First-principles data

We ran HISS on the (100) face of SrCuMnGe2 (space group I-4m2, tetragonal) (4.2 Å film) and found that its magnetic moment per atom is 0.80 μ_B/atom.
When a neutral copper-on-silver antisite defect (CuAg) in AgCu2 (space group Fd-3m, cubic) (48-atom cell, Cu-rich) is calculated with BEEF-vdW (remark: doubtful: it includes the strain energy of another functional's geometry), the formation enthalpy is 0.37 eV.
We ran DFT (PBEsol) on the (100) face of gamma-TeO2 (6.4 Å film) and found that its surface formation energy is 0.51 J m-2.
We ran HSE06 hybrid DFT on a neutral Fe vacancy in Zr2FeAl3 (space group R-3m) (24-atom cell) and found that its mean density of states in a window of roughly ±0.4 eV centred on E_F is 0.451 states/eV per atom, its near-E_F spin polarization is 16.23 %, its total spin magnetic moment of the cell is 6.668 μ_B and its maximum atom-resolved spin moment is 3.087 μ_B.
We ran SevenNet-0 (machine-learned potential) on BaSrBiF2 (space group I4mm, tetragonal) and found that its E_f is -2.67 eV per atom.
We ran r2SCAN+D3(BJ)-ATM on phosphorus substituting for selenium (PSe) (site 4 of 6) in ZrSn4S4Se6 (space group P3m1, trigonal) (1 in 18) and found that its energy of substitution is 2.10 eV.
When antimony substituting for lead (SbPb) (site 2 of 7) in Pb7SnSe3Te5 (space group P1, triclinic) (1 in 14) is calculated with DFT (PBEsol), the energy of substitution is 1.16 eV.
When platinum substituting for cobalt (PtCo) in Ti4CoAl3 (space group Cm, monoclinic) (1 in 5) is calculated with BEEF-vdW (remark: doubtful: it includes the strain energy of another functional's geometry), the energy of substitution is -1.21 eV.